Calculated properties

With HSE06 on r2SCAN geometries, we obtain for a Zn atom (bonded to 4 O; 3.53 Å from the defect) at an O vacancy (charge 0; the missing O was bonded to 3 Ga; nearest metals Ga at 1.5 Å, Ga at 1.7 Å, Ga at 2.6 Å, Ga at 3.4 Å and Zn at 3.4 Å) in amorphous InGaZnO_x (In/Ga/Zn molar ratio 1/2/1) (remark: such values missed their lab check; a learned potential made the glass) a nuclear quadrupole coupling constant C_Q of ⁶⁷Zn of -22.3 MHz.

With ωB97M-V//r2SCAN+rVV10, we obtain for CoCp2 adsorbed on α-cristobalite SiO2(101) with 2.4 OSiMe3 and 2.4 OH per nm² (coverage 0.61 per nm², intact) (remark: not checked against measurements; distant slab atoms move, so it may depend on the cell's size; one of several forms of this termination) an Ead (negative values indicate attraction to the surface) of -0.53 eV.

Calculations on an O atom (bonded to 3 Ga; 3.60 Å from the defect) at an O vacancy (charge +2; the missing O was bonded to 3 In and 1 Ga; nearest metals Ga at 2.1 Å, In at 2.3 Å, In at 2.6 Å, In at 2.6 Å and Ga at 3.3 Å) in amorphous InGaZnO4 of low density (5.53 g/cm³) with DFT (r2SCAN) (remark: not checked against measurements; a learned potential made the glass; includes a lasting rearrangement of the glass; without the cell's charged background, about 0.2 eV higher per unit of positive charge; with the core hole its sign may differ) yield an initial-state ΔBE(O 1s) vs. the O mean in the defect-free film of 0.13 eV and a ΔEB(O 1s, initial state) with respect to the same site in the defect-free cell of -0.03 eV.

With ωB97X-D3(BJ), we obtain for gaseous Ru(C6H6)(chd)⁺ (doublet, cation of: (benzene)(1,3-cyclohexadiene)ruthenium) a Hirshfeld partial charge on ruthenium of 0.41 e, a Hirshfeld charge on the benzene ligand of 0.38 e, a Hirshfeld charge on the 1,3-cyclohexadiene ligand of 0.21 e, a Hirshfeld spin population on the Ru atom of 0.65, a Hirshfeld spin population on the benzene ligand of 0.10 and a Hirshfeld spin population on the 1,3-cyclohexadiene ligand of 0.25.